Simulation summary

InSbTe3 (C2/m, no. 12) by LDA (remark: doubtful: it includes the strain energy of another functional's geometry) -> ΔHf -0.1 eV/atom
Mo3WS8 (Pmm2, no. 25), +2.4% biaxial strain in the (010) plane, other dimensions held by HSE06@PBE -> calculated Eg 1.1 eV
Pt2YGdSb2 (R3m, no. 160) by LAK -> largest local magnetic moment (spin contribution) 6.770 μB
α-Si3N4, +1% biaxial strain in the (0001) plane by GFN1-xTB (tight binding) -> energy difference ΔE with respect to the unstrained lattice 2.473 meV atom⁻¹, ⟨σ∥⟩ (tension positive) 3.490 GPa
V2NdSrO5 (P4/mmm, no. 123) by PBEsol -> volume 12 Å^3/atom
Sr2HfZrO6 (P4/mmm) by AM05 -> calculated Eg 3.4 eV
Zr2PbBaO6 (Pmm2, no. 25), -3.6% uniaxial strain along [100], other dimensions held by PBE -> calculated Eg 3.5 eV
PtRhAl2 (P4/mmm), at 12 GPa by PBEsol -> lattice parameter a 3.034 Å, cell parameter along the c axis 5.668 Å, density ρ 11.20 g cm⁻³, average nearest-neighbor distance ⟨dNN⟩ 2.561 Å, average distance from the Pt site to its 8 nearest neighbors 2.592 Å